When the (010) surface of MgCdHgS3 (Imm2) (10.3 Å film) is calculated with HSE, the mean NN distance is 2.463 angstrom, the film thickness t from the outermost nuclear positions is 8.641 angstrom and the shortest nearest-neighbor distance is 2.371 angstrom.

We ran r²SCAN on SnV (001) (I4/mmm) (14.8 Å thick) and found that its mean NN distance is 2.689 angstrom, its film thickness t from the outermost nuclear positions is 12.05 angstrom and its shortest nearest-neighbor distance is 2.543 angstrom.